Compound & Space group & System & Theory & Remark & Result \\
\hline
Mo1 Se4 V1 & - & isolated sheet, with the lattice vectors of MoVS₄ & r2SCAN meta-GGA & - & density of electronic states g(E) within roughly 0.2 eV on either side of the Fermi level 0.525 states/eV per atom \\
Pd2GeSi & P21 & -2.4% biaxial strain in the (001) plane & DFT (PBEsol) & - & density of electronic states g(E) within roughly 0.2 eV on either side of the Fermi level 0.297 states/eV per atom; energy relative to the unstrained structure 5.483 meV atom⁻¹; average in-plane normal stress (+ tensile, − compressive) -2.559 GPa \\
CuS (cupric sulfide) & P4₂/mmc & - & DFT-LDA & - & density of electronic states g(E) within roughly 0.2 eV on either side of the Fermi level 0.359 states/eV per atom; average Fermi velocity 6.716 10⁵ m/s \\
Ca1 Ge1 O2 Pb5 Sn1 & Amm2 & - & DFT-LDA & - & density of electronic states g(E) within roughly 0.2 eV on either side of the Fermi level 0.294 states/eV per atom \\
Cd1 Fe1 Ni1 Zn1 & Pmm2 & - & DFT (PBE) & - & density of electronic states g(E) within roughly 0.2 eV on either side of the Fermi level 0.621 states/eV per atom; average Fermi velocity 3.475 10⁵ m/s; spin polarization near EF -48.61 %; maximum local spin moment 2.665 μ_B \\
Cu3 P1 Sb1 & P6̄m2 & pressure: 15 GPa & revPBE+D3(BJ) & - & density of electronic states g(E) within roughly 0.2 eV on either side of the Fermi level 0.615 states/eV per atom \\
Se1 Sn2 Te3 & P3m1 & - & r2SCAN+rVV10 & - & density of electronic states g(E) within roughly 0.2 eV on either side of the Fermi level 0.493 states/eV per atom \\
Mn3FeSb4 & P2/m & - & DFT (PBEsol) & - & density of electronic states g(E) within roughly 0.2 eV on either side of the Fermi level 0.880 states/eV per atom; spin polarization near EF -31.60 %; maximum local spin moment 3.143 μ_B \\
Te (tellurium) & C2/m & - & optB88-vdW & doubtful: the k-mesh, or the interpolation on it, may be too coarse & density of electronic states g(E) within roughly 0.2 eV on either side of the Fermi level 0.417 states/eV per atom; average Fermi velocity 6.938 10⁵ m/s \\
C1 Fe1 Ru1 Se1 & - & isolated sheet, with the lattice vectors of RuFeCTe & DFT (PBE) & - & density of electronic states g(E) within roughly 0.2 eV on either side of the Fermi level 0.889 states/eV per atom; spin polarization near EF -46.45 %; maximum local spin moment 1.423 μ_B \\
W & Im-3m & - & DFT (PBEsol) & - & density of electronic states g(E) within roughly 0.2 eV on either side of the Fermi level 0.458 states/eV per atom; average Fermi velocity 8.121 10⁵ m/s \\
S3 Se3 Ta1 W2 & - & isolated sheet & PBE+SOC & - & density of electronic states g(E) within roughly 0.2 eV on either side of the Fermi level 0.352 states/eV per atom \\
Hf1 N3 Zr2 & P3̄m1 & - & DFT-LDA & - & density of electronic states g(E) within roughly 0.2 eV on either side of the Fermi level 0.297 states/eV per atom \\
HfSi (hafnium monosilicide) & Cmmm & - & LAK & - & density of electronic states g(E) within roughly 0.2 eV on either side of the Fermi level 0.422 states/eV per atom; average Fermi velocity 5.708 10⁵ m/s \\
Au2 Bi1 In2 & P3m1 & - & DFT (PBE) & - & density of electronic states g(E) within roughly 0.2 eV on either side of the Fermi level 0.419 states/eV per atom \\
Ag1 Au2 Ni1 Sn4 & P2/m & - & r2SCAN meta-GGA & - & density of electronic states g(E) within roughly 0.2 eV on either side of the Fermi level 0.337 states/eV per atom \\